Calculated properties

crystal; symmetry; functional; theoretical max. energy gap near E_F [eV]; theoretical HOMO-LUMO gap [eV]
La2O6PtZn; R-3, no. 148; SCAN0; 4.580; 4.580